First-principles data

CoNb (space group P2$_1$/m, no. 11) by vdW-DF2 → density of states N(E) averaged over approximately E$_F$ ± 0.4 eV 0.866 states/eV per atom
CuBS$_2$ (space group I$\bar{4}$2d, no. 122), Te substituting for B, 1/8 substitution by HSE → calculated electronic gap between occupied and empty levels 0.000 eV
ZnSn$_3$O$_4$ (space group Amm2, no. 38), Sb substituting for Zn (site 1 of 2), 1/4 substitution by MACE-MPA-0+D3(BJ) (machine-learned potential) → substitution energy E$_{sub}$ -0.31 eV
Y4ScAg5 (space group P4/mmm), (110) surface, 9.9 Å film by r²SCAN → work function Φ 3.34 eV